Computed values

Crystal; Space group; Functional; Remark; Mixing energy relative to Zn₂PBr and Zn₂PCl in the P3m1 structure [meV/atom]
Zn₆P₃Br₂Cl; #157; HSE; doubtful: it includes the strain energy of another functional's geometry; -0.768